Calculated properties

We ran ωB97M-V//PBE0-D3(BJ) on the gas-phase reaction B(NEtMe)3 → BH(NEtMe)2 + MeN=CHMe (remark: not checked against measurements) and found that its one-step activation enthalpy at 298 K is 283.4 kJ/mol, its activation Gibbs energy ΔG‡ at 298 K and 1 bar for a single step is 280 kJ/mol, its activation Gibbs energy ΔG‡ at 500 K and 1 bar for a single step is 277 kJ/mol and its activation Gibbs energy ΔG‡ at 700 K and 1 bar for a single step is 275 kJ/mol. When the gas-phase reaction Si(CH3)3(OCH3) + Si(NH2)4 → Si(CH3)3(NHSi(NH2)3) + CH3OH (second reactant: a molecular model of an amino group; surface modeled: silicon nitride) is calculated with PBE0-D3(BJ)//ωB97X-D3(BJ) (remark: not checked against measurements), the activation enthalpy at 298 K relative to the separated reactants on the singlet surface is 122.7 kJ/mol. We ran ωB97M-V//ωB97X-D3(BJ) on the exchange reaction MoO₂Br₂(g) + Al(CH₃)₃(g) → MoO₂(CH₃)Br(g) + Al(CH₃)₂Br(g) (remark: not checked against measurements) and found that its activation enthalpy at 298 K relative to the separated reactants on the singlet surface is -33.2 kJ/mol. We ran CCSD(T)//ωB97X-D3(BJ) on the gas-phase formation of Ti(HCOO)F₃ and HF from TiF₄ and HCOOH by protonolysis (remark: the same calculation in ωB97M-V missed its lab check on activation energies; the saddle lies below the separated products; its basis overbinds saddles with such heavy atoms, so the barrier is probably too low) and found that its activation enthalpy at 298 K relative to the separated reactants on the singlet surface is 16.4 kJ/mol. When the formation of Al(N(CH₃)₂)2(SiH₃) and HN(CH₃)₂ from Al(N(CH₃)₂)3 and SiH₄ in the gas phase is calculated with ωB97M-V//ωB97X-D3(BJ) (remark: not checked against measurements), the activation enthalpy at 298 K relative to the separated reactants on the singlet surface is 109.6 kJ/mol. We ran r²SCAN-D4//ωB97X-D3(BJ) on the gas-phase protolysis TaBr5 + HI → TaBr4I + HBr (remark: the same calculation in ωB97M-V missed its lab check on activation energies; the saddle lies below the separated products) and found that its activation enthalpy at 298 K relative to the separated reactants on the singlet surface is 12.4 kJ/mol. We ran ωB97M-V//PBE0-D3(BJ) on the gas-phase reaction Ga(OEt) → Ga(OH) + C2H4 (remark: not checked against measurements) and found that its one-step activation enthalpy at 298 K is 265.7 kJ/mol, its activation Gibbs energy ΔG‡ at 298 K and 1 bar for a single step is 265 kJ/mol, its activation Gibbs energy ΔG‡ at 500 K and 1 bar for a single step is 264 kJ/mol and its activation Gibbs energy ΔG‡ at 700 K and 1 bar for a single step is 262 kJ/mol. When the gas-phase reaction Mo(cyclo[CH2CHCHCHCHCHCH])(CO)2 + SiH3NHSiH3 → MoH(cyclo[CH2CHCHCHCHCHCH])(N(SiH3)2)(CO)2 (second reactant: a molecular model of an imide bridge; surface modeled: silicon nitride) is calculated with PBE0-D3(BJ)//ωB97X-D3(BJ) (remark: not checked against measurements), the activation enthalpy at 298 K relative to the separated reactants on the singlet surface is -12.9 kJ/mol. We ran CCSD(T)//PBE0-D3(BJ) on the gas-phase reaction Al(CH3CH(CH2)CH3)F2 → Al(CH3)F2 + CH3CHCH2 (remark: the same calculation in ωB97M-V missed its lab check on main-group barriers) and found that its ΔH‡(298 K), single step is 160.0 kJ/mol. When the gas-phase reaction GeCl3(NHMe) → GeHCl3 + HN=CH2 is calculated with ωB97M(2)//PBE0-D3(BJ) (remark: not checked against measurements), the one-step activation enthalpy at 298 K is 325.0 kJ/mol. We ran PBE0-D3(BJ)//ωB97X-D3(BJ) on the gas-phase reaction Hf(CH3)2Cp2 + SiH3OH → Hf(OSiH3)(CH3)2Cp + CpH (second reactant: a molecular model of a lone silanol, in its smallest model; surface modeled: silica) (remark: not checked against measurements; part of the path wasn't followed, so the barrier may be higher) and found that its activation enthalpy at 298 K relative to the separated reactants on the singlet surface is 60.4 kJ/mol. When the gas-phase oxygen atom transfer reaction CuCl + N₂O → CuOCl + N₂ is calculated with ωB97M-V//ωB97X-D3(BJ) (remark: this method missed its lab check on activation energies; spin-contaminated), the activation enthalpy at 298 K relative to the separated reactants on the singlet surface is 91.7 kJ/mol. When the gas-phase reaction Mg(EtCp)2 + NH3 → Mg(EtCp)(NH2) + EtCpH is calculated with ωB97M(2)//PBE0-D3(BJ) (remark: not checked against measurements; the saddle lies below the separated products; the barrier from the reactants' complex may be much higher), the H_TS − ΣH(separated reactants) at 298 K, one step is 72.5 kJ/mol. We ran ωB97M(2)//PBE0-D3(BJ) on the gas-phase reaction AlH2I → AlI + H2 (remark: the same calculation in ωB97M-V missed its lab check on main-group barriers; the program warned about an electronic state) and found that its ΔH‡(298 K), single step is 311.8 kJ/mol. We ran r²SCAN-D4//ωB97X-D3(BJ) on the gas-phase reaction RuO4 + Si(CH3)(OSiH3)3 → RuO3(OSi(OSiH3)3)(CH3) (second reactant: a molecular model of a methyl; surface modeled: a low-k organosilicate) (remark: not checked against measurements; spin-contaminated) and found that its activation enthalpy at 298 K relative to the separated reactants on the singlet surface is 213.3 kJ/mol. We ran CCSD(T)//PBE0-D3(BJ) on the gas-phase reaction ZrBr4 + NH3 → ZrBr3(NH2) + HBr (remark: not checked against measurements; the barrier from the reactants' complex may be much higher) and found that its H_TS − ΣH(separated reactants) at 298 K, one step is 78.3 kJ/mol.